* BaCuZn₂ [R-3m, rhombohedral]: GGA-PBEsol density 6.09 g cm⁻³, electronic DOS g(EF) 0.70 per eV per atom
* CuPdO₃ [P-1, triclinic]: r2SCAN+U density 6.87 g cm⁻³, E_compound − E_competing phases 25 meV/atom
* (NF₃)(CF₄) [Cm, monoclinic]: r2SCAN+rVV10 density 2.27 g cm⁻³, E_compound − E_competing phases 6 meV/atom, cohesion energy 3.42 eV atom⁻¹
* Dy2Pd2Pb [P4/mbm]: r2SCAN meta-GGA density 11.18 g cm⁻³, electronic DOS g(EF) 0.507 per eV per atom
* NaLi2Ca3Mg3SbAs2Te3 [P4/nmm]: r2SCAN meta-GGA density 3.71 g cm⁻³, E_compound − E_competing phases 34 meV/atom, cohesion energy 3.28 eV atom⁻¹
* Ti2NbWC4 [P63/mmc]: r2SCAN meta-GGA density 8.39 g cm⁻³, E_compound − E_competing phases 22 meV/atom, cohesion energy 7.48 eV atom⁻¹, electronic DOS g(EF) 0.26 per eV per atom
* MgHfS3 [R3c]: r2SCAN meta-GGA density 4.79 g cm⁻³, E_compound − E_competing phases 65 meV/atom, cohesion energy 5.08 eV atom⁻¹
* BeSiAsP [Pmm2]: r2SCAN meta-GGA density 3.35 g cm⁻³, E_compound − E_competing phases 17 meV/atom, cohesion energy 4.04 eV atom⁻¹
* Cs₂NaGaOS₂ [P2₁/c, monoclinic]: r2SCAN meta-GGA density 3.68 g cm⁻³, E_compound − E_competing phases 50 meV/atom, cohesion energy 3.49 eV atom⁻¹
* Ce₂GeN₄ [Fd-3m, cubic]: r2SCAN meta-GGA density 6.53 g cm⁻³, E_compound − E_competing phases 438 meV/atom, cohesion energy 5.10 eV atom⁻¹, electronic DOS g(EF) 0.26 per eV per atom
* KMg₂BiSe [P2₁/c, monoclinic]: r2SCAN+rVV10 density 4.20 g cm⁻³, E_compound − E_competing phases 77 meV/atom, cohesion energy 2.85 eV atom⁻¹
* Mn4Ni2Al3 [I4/mmm]: r2SCAN meta-GGA density 5.98 g cm⁻³, E_compound − E_competing phases 29 meV/atom, cohesion energy 4.02 eV atom⁻¹, electronic DOS g(EF) 0.53 per eV per atom